{"compound": "SnGe", "space_group": "Fmmm", "system": "neutral Sn vacancy, under +3% of biaxial strain in the (001) plane, 36-atom cell", "method": "GGA-PBE", "mean outward displacement of first-shell atoms from the defect site [angstrom]": -0.028, "largest atomic shift in the host crystal [angstrom]": 0.361}
{"compound": "ZrWAl6", "space_group": "C2/m", "system": "neutral Zr(Al) (next to 8 Al, 3 W and 1 Zr), under +1% of biaxial strain in the (001) plane ({101} on the underlying tetragonal axes), 24-atom cell", "method": "GGA-PBEsol", "mean outward displacement of first-shell atoms from the defect site [angstrom]": 0.041, "largest atomic shift in the host crystal [angstrom]": 0.196}